ordered Ta0.2Nb0.8N [R-3m] / PET-OMAD-S (machine-learned potential) / G_VRH 153.6 GPa / E_Hill 400.1 GPa / C11 530.2 GPa / C12 215.3 GPa / C13 270.6 GPa / C33 459.6 GPa
Hg2Sr [P6/mmm] / DFT (LDA) (remark: doubtful: the pseudopotential, basis or grid may have caused an error) / G_VRH 28.52 GPa / E_Hill 74.69 GPa / C11 160.5 GPa / C12 88.38 GPa / C13 42.68 GPa / C33 51.38 GPa
ordered CdSe0.5Te0.5 [P3m1] / PBEsol+D3(BJ) / G_VRH 10.01 GPa / E_Hill 28.30 GPa / ΔE (vs. R3m phase) 1.83 meV per atom
ordered Sn0.5Si0.5O2 [P2_12_12] / DFT-PBEsol / G_VRH 118.4 GPa / E_Hill 304.8 GPa / Poisson's ratio (Voigt–Reuss–Hill average) 0.287 / polycrystalline P-wave velocity 8.134 km s⁻¹ / transverse sound velocity vt of the polycrystalline aggregate 4.447 km s⁻¹